{"compound": "Mg2Hf3", "space_group": "R-3m", "method": "MACE-MPA-0 (machine-learned potential)", "polycrystalline shear modulus in the Voigt-Reuss-Hill approximation [GPa]": 32.05, "VRH-averaged elastic modulus E [GPa]": 84.77, "single-crystal elastic constant C11 [GPa]": 136.3, "single-crystal elastic constant C12 [GPa]": 53.74, "single-crystal elastic constant C13 [GPa]": 37.40, "single-crystal elastic constant C33 [GPa]": 189.6}
{"compound": "PdOsP", "space_group": "F-43m", "system": "on the lattice of OsPdAs", "method": "DFT-r2SCAN", "remark": "without LO-TO splitting", "highest Γ-point phonon frequency [cm-1]": 256}